hydroxylated monoclinic HfO₂(1̄11) with terminal and bridging OH densities of 2.3 and 2.3 nm⁻² respectively, band of the bend of OH bonded to two Hf (the 5th highest in wavenumber of 5 such; one mode per cell) at the reacting site after the step O-H* + HfI4 → O-HfI3* + HI, 1.3 nm² cell by rev-vdW-DF2 (remark: such values missed their lab check in r2SCAN+rVV10; the product may have lower forms) -> harmonic wavenumber 569 cm-1
trimethyl(pyrrolidino)silane adsorbed on bare Ru(0001), coverage 0.99 per nm², intact by r2SCAN+rVV10 (remark: this method missed its lab check) -> adsorption energy (negative if bound) -1.51 eV